Crystal & Symmetry & System & Functional & Hole conductivity effective mass (directional harmonic mean) [mₑ] \\
\hline
In$_{2}$Ca$_{2}$S$_{5}$ & P$\bar{3}$m1, No. 164 & freestanding sheet, layer number N = 1 & rSCAN & 0.530 \\